crystal; system; theory; remark; shortest distance from the molecule's S to the surface's Cu [Å]; net molecular charge in the adsorbed state (Bader partitioning) [e]
clean Cu(111); hexanethiol adsorbed, 0.88 nm² periodic slab model; r2SCAN+rVV10; crowded by its periodic images; 2.31; 0.02